DFT results

## MgO6S2 [R3]
r²SCAN+D3(BJ) results
remark: doubtful
unit cell dimension c: 16.50 angstrom

## AgAuGa4 [P4/mmm]
r2SCAN results
remark: doubtful: two programs disagree under PBEsol
unit cell dimension c: 6.201 angstrom

## CdMgS3Zn [R3m], under uniaxial strain of +2% in the [11-20] direction
r2SCAN results
unit cell dimension c: 29.33 angstrom
crystal density: 3.645 g/cm^3
average nearest-neighbor distance: 2.411 angstrom
d_min(Cd–first shell): 2.512 angstrom
d_max from Cd to its first coordination shell: 2.541 angstrom
mean transverse normal strain: -0.673 %

## rubidium hexafluorobromate (RbBrF6) [R-3m], +1.5% equibiaxial strain in (10-10)
HSE06 results
unit cell dimension c: 7.924 angstrom
crystal density: 3.231 g/cm^3
average nearest-neighbor distance: 2.005 angstrom
d_min(F–first shell): 1.861 angstrom
d_max from F to its first coordination shell: 1.862 angstrom
ε_⊥ (normal to the (10-10) plane): -0.948 %